| formula | case | method | nearest-neighbour Br–Mg distance, charge state +1 [Å] | Br off-site displacement, q = +1 [Å] | nearest-neighbour Br–Mg distance, charge state 0 [Å] | Br off-site displacement, q = 0 [Å] |
|---|---|---|---|---|---|---|
| sellaite (magnesium difluoride) | Br_F defect | DD-RSH-CAM | 2.41 | 0.12 | 2.33 | 0.12 |